Calculated properties

MgO in Fm-3m, Pt on Mg's site, neutral, 2 unpaired electrons
functional: r²SCAN + T-matrix
remark: not checked against measurements; leaves out scattering by the defect's spin or reorientation
lowest frequency of resonant phonon scattering, identified from phase shifts, sharp or broad: 3.4 THz